Simulation summary

Rh₂MgSc (P4/mmm, #123) | r2SCAN | incompressibility: 138 GPa
RhCr₃ (Pm3̄n, #223) | r2SCAN | incompressibility: 120 GPa
NbTi₃S₆ (R3̄, #148) | r2SCAN | incompressibility: 80 GPa
Ti₂BaO₅ (Pnma, #62) | r2SCAN | incompressibility: 108 GPa
Zn₃PdSr₂ (Pmm2, #25) | r2SCAN | incompressibility: 44 GPa
Mn5Co6Ge (Immm) | r2SCAN | incompressibility: 207 GPa
Pt₂Rh₆Ta (C2/m, #12) | r2SCAN | incompressibility: 278 GPa
Sr2YSbO6 (Fm-3m) | r2SCAN | incompressibility: 147 GPa